Calculated properties

Within r2SCAN, with faces that a learned potential relaxed and DFT didn't, Tl3ErTeO6 (space group R-3c) is found to have a formation energy of a 5 nm particle, from slabs that a learned potential relaxed and DFT didn't of -1.476 eV per atom.
Within r2SCAN, with faces that a learned potential relaxed and DFT didn't, ZrSnTe (space group P4/nmm) (face: (0 0 1)) is found to have a formation energy of a 5 nm particle, from slabs that a learned potential relaxed and DFT didn't of -0.601 eV per atom.
Within r2SCAN, with faces that a learned potential relaxed and DFT didn't, GdGaAl (space group P-6m2) (face: (0 0 1)) is found to have a formation energy of a 5 nm particle, from slabs that a learned potential relaxed and DFT didn't of -0.400 eV per atom.
Within r2SCAN, with faces that a learned potential relaxed and DFT didn't, KEuO<sub>2</sub> (space group R-3m, no. 166) is found to have a formation energy of a 5 nm particle, from slabs that a learned potential relaxed and DFT didn't of -2.458 eV per atom.
Within r2SCAN, with faces that a learned potential relaxed and DFT didn't, delta-Ni<sub>2</sub>Al<sub>3</sub> (face: (0 0 1)) is found to have a formation energy of a 5 nm particle, from slabs that a learned potential relaxed and DFT didn't of -0.422 eV per atom.
Within r2SCAN, with faces that a learned potential relaxed and DFT didn't, CaY2CF4 (space group R-3m) is found to have a formation energy of a 5 nm particle, from slabs that a learned potential relaxed and DFT didn't of -3.180 eV per atom.
Ce2N2BrCl (space group P4mm) was studied in r2SCAN, with faces that a learned potential relaxed and DFT didn't, where its formation energy of a 5 nm particle, from slabs that a learned potential relaxed and DFT didn't equals -1.946 eV per atom.
CaBeF<sub>4</sub> (space group I4<sub>1</sub>/amd, no. 141) was studied in r2SCAN, with faces that a learned potential relaxed and DFT didn't, where its formation energy of a 5 nm particle, from slabs that a learned potential relaxed and DFT didn't equals -3.841 eV per atom.
Within r2SCAN, with faces that a learned potential relaxed and DFT didn't, Mg2Ir5B2As (space group P4/mbm) is found to have a formation energy of a 5 nm particle, from slabs that a learned potential relaxed and DFT didn't of -0.255 eV per atom.
Eu<sub>2</sub>O<sub>2</sub>Te (space group I4/mmm, no. 139) (face: (0 0 1)) was studied in r2SCAN, with faces that a learned potential relaxed and DFT didn't, where its formation energy of a 5 nm particle, from slabs that a learned potential relaxed and DFT didn't equals -2.538 eV per atom.
Within PBEsol, with faces that a learned potential relaxed and DFT didn't, LaGaAl (space group P-6m2, no. 187) is found to have a formation energy of a 5 nm particle, from slabs that a learned potential relaxed and DFT didn't of -0.355 eV per atom.
alpha-CaAlF5 (space group C2/c) was studied in r2SCAN, with faces that a learned potential relaxed and DFT didn't, where its formation energy of a 5 nm particle, from slabs that a learned potential relaxed and DFT didn't equals -3.952 eV per atom.
ReTeS (space group F-43m) was studied in r2SCAN+rVV10, with faces that a learned potential relaxed and DFT didn't, where its formation energy of a 5 nm particle, from slabs that a learned potential relaxed and DFT didn't equals -0.285 eV per atom.
CaMgGa2C6 (space group P6mm) was studied in r2SCAN, with faces that a learned potential relaxed and DFT didn't, where its formation energy of a 5 nm particle, from slabs that a learned potential relaxed and DFT didn't equals 0.007 eV per atom.
Within r2SCAN+rVV10, with faces that a learned potential relaxed and DFT didn't, RuTeS (space group P2<sub>1</sub>3, no. 198) is found to have a formation energy of a 5 nm particle, from slabs that a learned potential relaxed and DFT didn't of -0.294 eV per atom.
Within r2SCAN, with faces that a learned potential relaxed and DFT didn't, 1T-Li<sub>2</sub>NiO<sub>2</sub> (face: (0 0 1)) is found to have a formation energy of a 5 nm particle, from slabs that a learned potential relaxed and DFT didn't of -1.591 eV per atom.
Within r2SCAN, with faces that a learned potential relaxed and DFT didn't, In<sub>2</sub>TeO<sub>6</sub> (space group P321, no. 150) is found to have a formation energy of a 5 nm particle, from slabs that a learned potential relaxed and DFT didn't of -1.432 eV per atom.
Within r2SCAN, with faces that a learned potential relaxed and DFT didn't, SrZnOSe (space group P6<sub>3</sub>mc, no. 186) (face: (1 1 6)) is found to have a formation energy of a 5 nm particle, from slabs that a learned potential relaxed and DFT didn't of -1.873 eV per atom.
YZrSb (space group I4/mmm) (face: (0 0 1)) was studied in r2SCAN+rVV10, with faces that a learned potential relaxed and DFT didn't, where its formation energy of a 5 nm particle, from slabs that a learned potential relaxed and DFT didn't equals -0.682 eV per atom.
CuSc<sub>2</sub>PTe<sub>2</sub> (space group R3m, no. 160) was studied in r2SCAN+rVV10, with faces that a learned potential relaxed and DFT didn't, where its formation energy of a 5 nm particle, from slabs that a learned potential relaxed and DFT didn't equals -1.005 eV per atom.
Within r2SCAN, with faces that a learned potential relaxed and DFT didn't, BaSeO<sub>3</sub> (space group P2<sub>1</sub>/m, no. 11) is found to have a formation energy of a 5 nm particle, from slabs that a learned potential relaxed and DFT didn't of -2.000 eV per atom.
BaSr<sub>2</sub>SiO<sub>5</sub> (space group I4/mcm, no. 140) was studied in r2SCAN, with faces that a learned potential relaxed and DFT didn't, where its formation energy of a 5 nm particle, from slabs that a learned potential relaxed and DFT didn't equals -3.079 eV per atom.
Within r2SCAN, with faces that a learned potential relaxed and DFT didn't, hexagonal LaCl<sub>3</sub> (face: (0 0 1)) is found to have a formation energy of a 5 nm particle, from slabs that a learned potential relaxed and DFT didn't of -2.721 eV per atom.
BaCu2AsF (space group R-3m) was studied in r2SCAN, with faces that a learned potential relaxed and DFT didn't, where its formation energy of a 5 nm particle, from slabs that a learned potential relaxed and DFT didn't equals -1.415 eV per atom.
Within r2SCAN, with faces that a learned potential relaxed and DFT didn't, cubic perovskite TlCaF<sub>3</sub> is found to have a formation energy of a 5 nm particle, from slabs that a learned potential relaxed and DFT didn't of -3.186 eV per atom.
EuZnAsF (space group P4/nmm, no. 129) was studied in r2SCAN, with faces that a learned potential relaxed and DFT didn't, where its formation energy of a 5 nm particle, from slabs that a learned potential relaxed and DFT didn't equals -1.956 eV per atom.
Y5I (space group P-3m1) (face: (0 0 1)) was studied in r2SCAN, with faces that a learned potential relaxed and DFT didn't, where its formation energy of a 5 nm particle, from slabs that a learned potential relaxed and DFT didn't equals -0.065 eV per atom.
Within r2SCAN, with faces that a learned potential relaxed and DFT didn't, NbPS (space group Immm, no. 71) is found to have a formation energy of a 5 nm particle, from slabs that a learned potential relaxed and DFT didn't of -0.824 eV per atom.
Within r2SCAN+rVV10, with faces that a learned potential relaxed and DFT didn't, SrSc<sub>2</sub>Sb (space group Cmcm, no. 63) is found to have a formation energy of a 5 nm particle, from slabs that a learned potential relaxed and DFT didn't of -0.551 eV per atom.
Within BEEF-vdW, with faces that a learned potential relaxed and DFT didn't, YCu<sub>2</sub>TlP<sub>2</sub> (space group P-3m1, no. 164) (face: (0 0 1)) is found to have a formation energy of a 5 nm particle, from slabs that a learned potential relaxed and DFT didn't of -0.452 eV per atom.
Within PBEsol, with faces that a learned potential relaxed and DFT didn't, Sc<sub>2</sub>Rh<sub>5</sub>B<sub>2</sub>Te (space group P4/mbm, no. 127) is found to have a formation energy of a 5 nm particle, from slabs that a learned potential relaxed and DFT didn't of -0.575 eV per atom.
NdCuO<sub>2</sub> (space group P6<sub>3</sub>/mmc, no. 194) (face: (1 0 4)) was studied in r2SCAN, with faces that a learned potential relaxed and DFT didn't, where its formation energy of a 5 nm particle, from slabs that a learned potential relaxed and DFT didn't equals -2.302 eV per atom.